DFT results

supported Fe_6 cluster on bare NiAl(110), minimum-energy configuration found, non-reacted with the surface by RPBE (remark: the same calculation in r2SCAN+rVV10 missed its lab check) → E_b/n relative to isolated adatoms (positive = attractive) 0.51 eV, single-atom removal energy, referenced to an isolated adatom on the surface 0.78 eV, formation energy per atom relative to the bulk metal 0.88 eV, cluster binding energy per atom with respect to atoms in vacuum (> 0 if bound) 3.39 eV, binding energy relative to separate adsorbed clusters of 4 and 2 atoms (positive if bound) 1.37 eV, binding energy relative to separate adsorbed clusters of 3 and 3 atoms (positive if bound) 1.02 eV
supported W_6 cluster on bare GaN(10-10), minimum-energy configuration found, non-reacted with the surface by DFT (PBEsol) (remark: the same calculation in r2SCAN+rVV10 missed its lab check; the intact adatom is only metastable; a larger cell may hold a lower, longer shape) → E_b/n relative to isolated adatoms (positive = attractive) 1.71 eV
a 5-atom Ag cluster on monolayer MoSe2, lowest form found, unreacted with the surface by DFT (PBEsol) (remark: the same calculation in r2SCAN+rVV10 missed its lab check) → E_b/n relative to isolated adatoms (positive = attractive) 0.95 eV, single-atom removal energy, referenced to an isolated adatom on the surface 1.28 eV, formation energy per atom relative to the bulk metal 1.32 eV, cluster binding energy per atom with respect to atoms in vacuum (> 0 if bound) 1.77 eV, binding energy relative to separate adsorbed clusters of 3 and 2 atoms (positive if bound) 1.53 eV
supported Fe_3 cluster on bare RuAl(110), minimum-energy configuration found, non-reacted with the surface by DFT (PBEsol) (remark: the same calculation in r2SCAN+rVV10 missed its lab check) → E_b/n relative to isolated adatoms (positive = attractive) 0.07 eV, single-atom removal energy, referenced to an isolated adatom on the surface 0.15 eV, formation energy per atom relative to the bulk metal 0.85 eV, cluster binding energy per atom with respect to atoms in vacuum (> 0 if bound) 4.81 eV
a 4-atom Zn cluster on bare tetragonal W2N(001), of the β-Mo2N type, lowest form found, unreacted with the surface by DFT (PBEsol) (remark: the same calculation in r2SCAN+rVV10 missed its lab check; the surface is metastable, as it has a lower form) → E_b/n relative to isolated adatoms (positive = attractive) 0.02 eV, single-atom removal energy, referenced to an isolated adatom on the surface 0.31 eV, formation energy per atom relative to the bulk metal -0.45 eV, cluster binding energy per atom with respect to atoms in vacuum (> 0 if bound) 2.03 eV, binding energy relative to separate adsorbed clusters of 2 and 2 atoms (positive if bound) 1.24 eV
Mg_6/β-Mo2N(001) (bare surface), minimum-energy configuration found, non-reacted with the surface by DFT (PBEsol) (remark: the same calculation in r2SCAN+rVV10 missed its lab check; a larger cell may hold a lower, longer shape) → E_b/n relative to isolated adatoms (positive = attractive) 0.32 eV, single-atom removal energy, referenced to an isolated adatom on the surface 0.38 eV, formation energy per atom relative to the bulk metal -0.45 eV, cluster binding energy per atom with respect to atoms in vacuum (> 0 if bound) 2.17 eV, binding energy relative to separate adsorbed clusters of 4 and 2 atoms (positive if bound) 0.51 eV, binding energy relative to separate adsorbed clusters of 3 and 3 atoms (positive if bound) 0.64 eV
Nb_3 cluster on the clean wurtzite ZnO(10-10) surface, minimum-energy configuration found, non-reacted with the surface by r2SCAN+rVV10 (remark: this method missed its lab check; rests on an intact structure that is metastable against reacting with the surface; the flat form isn't level) → E_b/n relative to isolated adatoms (positive = attractive) 1.33 eV, single-atom removal energy, referenced to an isolated adatom on the surface 1.82 eV, formation energy per atom relative to the bulk metal 2.01 eV, cluster binding energy per atom with respect to atoms in vacuum (> 0 if bound) 4.75 eV
supported Mg_5 cluster on bare TaC(100), minimum-energy configuration found, non-reacted with the surface by DFT (PBEsol) (remark: the same calculation in r2SCAN+rVV10 missed its lab check; a larger cell may hold a lower, longer shape) → E_b/n relative to isolated adatoms (positive = attractive) 0.56 eV, single-atom removal energy, referenced to an isolated adatom on the surface 0.53 eV, formation energy per atom relative to the bulk metal -0.06 eV, cluster binding energy per atom with respect to atoms in vacuum (> 0 if bound) 1.78 eV, binding energy relative to separate adsorbed clusters of 3 and 2 atoms (positive if bound) 0.79 eV
a 6-atom Cu cluster on bare Ge(100), with buckled dimers (p(2×2)), lowest form found, unreacted with the surface by HSE06+D3(BJ)//r2SCAN+rVV10 (remark: the same calculation in r2SCAN+rVV10 missed its lab check; an atom lies within the surface; includes the cost of raising sunken adatoms to the surface; rests on an intact structure that is metastable against reacting with the surface) → E_b/n relative to isolated adatoms (positive = attractive) 0.13 eV
adsorbed Fe cluster of size n = 6 on Cu(100), minimum-energy configuration found, non-reacted with the surface by RPBE (remark: the same calculation in r2SCAN+rVV10 missed its lab check; rests on an intact structure that is metastable against reacting with the surface) → E_b/n relative to isolated adatoms (positive = attractive) 0.80 eV, single-atom removal energy, referenced to an isolated adatom on the surface 0.73 eV, formation energy per atom relative to the bulk metal 0.98 eV, cluster binding energy per atom with respect to atoms in vacuum (> 0 if bound) 3.29 eV, binding energy relative to separate adsorbed clusters of 4 and 2 atoms (positive if bound) 0.83 eV, binding energy relative to separate adsorbed clusters of 3 and 3 atoms (positive if bound) 1.12 eV
a 5-atom Mg cluster on bare C54-TiSi2(001), lowest form found, unreacted with the surface by RPBE (remark: the same calculation in r2SCAN+rVV10 missed its lab check; rests on an intact structure that is metastable against reacting with the surface; the thin slab distorts; the surface is metastable, as it has a lower form) → E_b/n relative to isolated adatoms (positive = attractive) 0.47 eV, single-atom removal energy, referenced to an isolated adatom on the surface 0.57 eV, formation energy per atom relative to the bulk metal 0.16 eV, cluster binding energy per atom with respect to atoms in vacuum (> 0 if bound) 1.17 eV, binding energy relative to separate adsorbed clusters of 3 and 2 atoms (positive if bound) 0.70 eV
a 2-atom Zn cluster on bare cubic TaN(100), distorted, lowest form found, unreacted with the surface by DFT (PBEsol) (remark: the same calculation in r2SCAN+rVV10 missed its lab check; a soft, vacancy-free slab, unlike the real crystal) → E_b/n relative to isolated adatoms (positive = attractive) 0.23 eV, single-atom removal energy, referenced to an isolated adatom on the surface 0.47 eV, formation energy per atom relative to the bulk metal 0.66 eV, cluster binding energy per atom with respect to atoms in vacuum (> 0 if bound) 0.93 eV
W_5 cluster on 1L-WS2, minimum-energy configuration found, non-reacted with the surface by DFT (PBEsol) (remark: the same calculation in r2SCAN+rVV10 missed its lab check; the intact adatom is only metastable; rests on an intact structure that is metastable against reacting with the surface) → E_b/n relative to isolated adatoms (positive = attractive) 3.68 eV, single-atom removal energy, referenced to an isolated adatom on the surface 4.32 eV
a 2-atom Mo cluster on bare hexagonal La2O3(0001), lowest form found, unreacted with the surface by HSE06+D3(BJ)//r2SCAN+rVV10 (remark: the same calculation in r2SCAN+rVV10 missed its lab check) → E_b/n relative to isolated adatoms (positive = attractive) 1.35 eV, single-atom removal energy, referenced to an isolated adatom on the surface 2.69 eV, cluster binding energy per atom with respect to atoms in vacuum (> 0 if bound) 2.43 eV
3-atom W cluster supported on H-covered Ru(0001) (one full layer of H, all in fcc hollows), lowest-energy isomer located, incl. any surface reaction by DFT (PBEsol) (remark: the same calculation in r2SCAN+rVV10 missed its lab check; it reacts with the surface, and a lower structure may well be missing) → E_b/n relative to isolated adatoms (positive = attractive) 1.48 eV
Pd_2 cluster on TiN(111) with F at 100% of the next-layer N sites, minimum-energy configuration found, non-reacted with the surface by DFT (PBEsol) (remark: the same calculation in r2SCAN+rVV10 missed its lab check; rests on an intact structure that is metastable against reacting with the surface; an idealized termination) → E_b/n relative to isolated adatoms (positive = attractive) -0.17 eV, single-atom removal energy, referenced to an isolated adatom on the surface -0.34 eV, formation energy per atom relative to the bulk metal 3.62 eV, cluster binding energy per atom with respect to atoms in vacuum (> 0 if bound) 0.82 eV
adsorbed In cluster of size n = 5 on Pt(111), minimum-energy configuration found, non-reacted with the surface by RPBE (remark: the same calculation in r2SCAN+rVV10 missed its lab check; a larger cell may hold a lower, longer shape) → E_b/n relative to isolated adatoms (positive = attractive) -0.17 eV, single-atom removal energy, referenced to an isolated adatom on the surface -0.27 eV, cluster binding energy per atom with respect to atoms in vacuum (> 0 if bound) 3.09 eV, binding energy relative to separate adsorbed clusters of 3 and 2 atoms (positive if bound) -0.39 eV
supported Cu_2 cluster on bare GaAs(110), minimum-energy configuration found, non-reacted with the surface by r2SCAN+rVV10 (remark: this method missed its lab check; the intact adatom is only metastable) → E_b/n relative to isolated adatoms (positive = attractive) 0.56 eV, single-atom removal energy, referenced to an isolated adatom on the surface 1.13 eV
Fe_3 on bare Si(100)-p(2×2) featuring buckled surface dimers, no passivation, minimum-energy configuration found, non-reacted with the surface by DFT (PBEsol) (remark: the same calculation in r2SCAN+rVV10 missed its lab check; an atom lies within the surface; may include a change of the surface itself; includes the cost of raising sunken adatoms to the surface; the intact adatom is only metastable; rests on an intact structure that is metastable against reacting with the surface; the flat form isn't level) → E_b/n relative to isolated adatoms (positive = attractive) 0.11 eV
a 6-atom Re cluster on α-cristobalite SiO2(101) with 4.9 single silanols per nm², lowest form found, unreacted with the surface by r2SCAN+rVV10 (remark: this method missed its lab check; may include a change of the surface itself; rests on an intact structure that is metastable against reacting with the surface) → E_b/n relative to isolated adatoms (positive = attractive) 4.11 eV, single-atom removal energy, referenced to an isolated adatom on the surface 7.42 eV, formation energy per atom relative to the bulk metal 3.42 eV, cluster binding energy per atom with respect to atoms in vacuum (> 0 if bound) 4.54 eV, binding energy relative to separate adsorbed clusters of 4 and 2 atoms (positive if bound) 8.48 eV, binding energy relative to separate adsorbed clusters of 3 and 3 atoms (positive if bound) 9.79 eV
adsorbed Mn cluster of size n = 5 on Mo(110), minimum-energy configuration found, non-reacted with the surface by RPBE (remark: the same calculation in r2SCAN+rVV10 missed its lab check) → E_b/n relative to isolated adatoms (positive = attractive) 0.27 eV, single-atom removal energy, referenced to an isolated adatom on the surface 0.39 eV, cluster binding energy per atom with respect to atoms in vacuum (> 0 if bound) 3.12 eV, binding energy relative to separate adsorbed clusters of 3 and 2 atoms (positive if bound) 0.58 eV
Sb4 adsorbed on single-layer 1T-HfS2, minimum-energy configuration found, non-reacted with the surface by r2SCAN+rVV10 (remark: this method missed its lab check) → E_b/n relative to isolated adatoms (positive = attractive) 1.91 eV, single-atom removal energy, referenced to an isolated adatom on the surface 2.94 eV, cluster binding energy per atom with respect to atoms in vacuum (> 0 if bound) 2.39 eV, binding energy relative to separate adsorbed clusters of 2 and 2 atoms (positive if bound) 3.26 eV
a 3-atom Re cluster on bare MgO(100), lowest form found, unreacted with the surface by rev-vdW-DF2 (remark: the same calculation in r2SCAN+rVV10 missed its lab check) → E_b/n relative to isolated adatoms (positive = attractive) 2.69 eV, single-atom removal energy, referenced to an isolated adatom on the surface 4.02 eV, formation energy per atom relative to the bulk metal 4.44 eV, cluster binding energy per atom with respect to atoms in vacuum (> 0 if bound) 3.65 eV
Co_2 on clean monoclinic WO3(001), minimum-energy configuration found, non-reacted with the surface by DFT (PBEsol) (remark: the same calculation in r2SCAN+rVV10 missed its lab check; may include a change of the surface itself; an atom lies within the surface) → E_b/n relative to isolated adatoms (positive = attractive) -0.06 eV, single-atom removal energy, referenced to an isolated adatom on the surface -0.13 eV